Simulation summary

Q: What does DD-r2SCAN give for a vacancy neighboring a vacancy in Ge (lowest-energy structure taken separately for each charge) (remark: the spin is unsure)?
A: The lowest principal value of the elastic dipole (positive if it expands the crystal) (charge 0) is -17.3 eV, the middle principal value of the elastic dipole (positive if it expands the crystal) (charge 0) is -17.3 eV and the highest principal value of the elastic dipole (positive if it expands the crystal) (charge 0) is -1.4 eV.